{"compound": "alpha-Al2O3", "space_group": "R-3c", "system": "Ta on Al's site, neutral, 2 unpaired electrons", "method": "DFT-HSE06", "remark": "the force constants are rough", "on-site spring constant k_min of tantalum in the most compliant direction [eV/Å²]": 29.2, "Ta self-force constant in the principal direction of intermediate stiffness [eV/Å²]": 33.8, "on-site force constant of Ta along the stiffest direction [eV/Å²]": 34.2}